When polar orthorhombic (Pca21) HfO2 with Al on 3.12% of the cation sites, Y on 3.12% of the cation sites and compensating vacancies on 1.56% of the O sites (stress-free, one quasi-random Hf30AlYO63 cell, uniform polarization reversal with the polar and spacer layers swapping roles) is calculated with DFT (LDA) (remark: not checked against measurements), the relative energy of the reversed state (initial state = 0, dopants not redistributed) is 22.2 meV per formula unit and the half the switched polarization along c is 50.8 μC/cm².

We ran r2SCAN+rVV10 on O-deficient orthorhombic Pca2_1 HfO₂ with uncompensated vacancies on 3.12% of the O sites ((111) orientation, 0% equibiaxial strain, Hf₃₂O₆₂ simulation cell, homogeneous P reversal via polar/spacer layer role exchange) (remark: not checked against measurements) and found that its relative energy of the reversed state (initial state = 0, dopants not redistributed) is 14.7 meV per formula unit, its half the switched polarization along c is 54.7 μC/cm² and its out-of-plane Ps is 31.9 μC/cm².